Computed values

With MACE-MPA-0 (machine-learned potential), we obtain for HfNbSnO6 (Imm2) a lowest optical phonon at the zone centre (negative if imaginary) of -127.0 cm⁻¹.